A15 Zr3Sn [Pm-3n] | GGA-PBEsol | density of states N(E) averaged over approximately EF ± 0.2 eV 1.384 states/eV per atom | Voigt–Reuss–Hill shear modulus 43.81 GPa | Hill-averaged Young's modulus 116.2 GPa | elastic stiffness c11 202.2 GPa | elastic stiffness c12 66.22 GPa | elastic stiffness c44 32.41 GPa
B2 ruthenium monoaluminide [Pm-3m], +2.4% biaxial strain in the (001) plane | optB88-vdW | density of states N(E) averaged over approximately EF ± 0.2 eV 0.829 states/eV per atom | mean magnitude of the group velocity on the Fermi surface 5.297 10⁵ m/s | direction-averaged Drude plasma frequency 7.541 eV | in-plane Drude plasma frequency 7.507 eV | c-axis unscreened plasma energy 7.607 eV | orientation-averaged ρλ product 5.815 10⁻¹⁶ Ω m²
C₂TaW [P-6m2] | BLYP | density of states N(E) averaged over approximately EF ± 0.2 eV 0.451 states/eV per atom
S₂V₃ [R32], on the lattice of Ni3S2 | LAK | density of states N(E) averaged over approximately EF ± 0.2 eV 0.921 states/eV per atom
AlB2-type scandium diboride, +2.25% shear strain between [11-20] and [1-100] | GGA-PBEsol | density of states N(E) averaged over approximately EF ± 0.2 eV 0.307 states/eV per atom | mean magnitude of the group velocity on the Fermi surface 6.059 10⁵ m/s | direction-averaged Drude plasma frequency 5.698 eV | orientation-averaged ρλ product 9.541 10⁻¹⁶ Ω m² | strain-induced change in total energy 3.586 meV/atom | shear stress 5.224 GPa
LiZr [Pm-3m] | GGA-PBE | density of states N(E) averaged over approximately EF ± 0.2 eV 1.038 states/eV per atom | mean magnitude of the group velocity on the Fermi surface 3.211 10⁵ m/s
Ti2CS [P63/mmc], at 5 GPa | GGA-PBEsol | density of states N(E) averaged over approximately EF ± 0.2 eV 0.236 states/eV per atom
CHfNb₂ [P6₃/mmc] | MS2 | density of states N(E) averaged over approximately EF ± 0.2 eV 0.964 states/eV per atom
Pd₂Si₂Y [I4/mmm] | GGA-PBEsol | density of states N(E) averaged over approximately EF ± 0.2 eV 0.498 states/eV per atom | direction-averaged Drude plasma frequency 5.421 eV | in-plane Drude plasma frequency 4.604 eV | c-axis unscreened plasma energy 6.765 eV | orientation-averaged ρλ product 11.03 10⁻¹⁶ Ω m² | ρ0λ within the basal plane 14.48 10⁻¹⁶ Ω m²
Mo₃Ti₂ [R-3m] | r2SCAN meta-GGA | density of states N(E) averaged over approximately EF ± 0.2 eV 0.946 states/eV per atom | direction-averaged Drude plasma frequency 4.285 eV | c-axis unscreened plasma energy 4.550 eV | orientation-averaged ρλ product 10.78 10⁻¹⁶ Ω m² | ρ0λ within the basal plane 11.09 10⁻¹⁶ Ω m² | ρλ product along [001] 10.21 10⁻¹⁶ Ω m²
niobium monoboride [Cmcm], on the lattice of WB | GGA-PBEsol | density of states N(E) averaged over approximately EF ± 0.2 eV 0.213 states/eV per atom | mean magnitude of the group velocity on the Fermi surface 6.576 10⁵ m/s | direction-averaged Drude plasma frequency 5.282 eV | orientation-averaged ρλ product 12.87 10⁻¹⁶ Ω m²
AlB2-type titanium diboride [P6/mmm] | r2SCAN meta-GGA | density of states N(E) averaged over approximately EF ± 0.2 eV 0.129 states/eV per atom | direction-averaged Drude plasma frequency 3.793 eV | in-plane Drude plasma frequency 3.891 eV | c-axis unscreened plasma energy 3.590 eV | orientation-averaged ρλ product 21.99 10⁻¹⁶ Ω m² | ρ0λ within the basal plane 20.31 10⁻¹⁶ Ω m²
body-centered cubic columbium | r2SCAN meta-GGA | density of states N(E) averaged over approximately EF ± 0.2 eV 1.479 states/eV per atom | mean magnitude of the group velocity on the Fermi surface 5.764 10⁵ m/s
dizirconium silicide [I4/mcm] | GGA-PBEsol | density of states N(E) averaged over approximately EF ± 0.2 eV 0.505 states/eV per atom | direction-averaged Drude plasma frequency 3.520 eV | in-plane Drude plasma frequency 2.868 eV | c-axis unscreened plasma energy 4.553 eV | orientation-averaged ρλ product 18.90 10⁻¹⁶ Ω m² | ρ0λ within the basal plane 25.72 10⁻¹⁶ Ω m²
iridium monosilicide [Pnma], on the lattice of NiSi | optB86b-vdW | density of states N(E) averaged over approximately EF ± 0.2 eV 0.493 states/eV per atom
CMgNi₃ [Pm-3m] | DFT-LDA | density of states N(E) averaged over approximately EF ± 0.2 eV 0.849 states/eV per atom